Calculated properties

When titanium gallium carbide (Ti2GaC) (No. 166) is calculated with r2SCAN meta-GGA, the volume is 13.6 A^3/atom.
We ran r2SCAN+rVV10 on VAsTe4 (No. 12) and found that its volume is 28.1 A^3/atom.
When intermetallic NdAuPb (No. 194) is calculated with r2SCAN meta-GGA, the volume is 26.4 A^3/atom.
We ran r2SCAN meta-GGA on intermetallic YPdIn2 (No. 107) and found that its volume is 21.8 A^3/atom.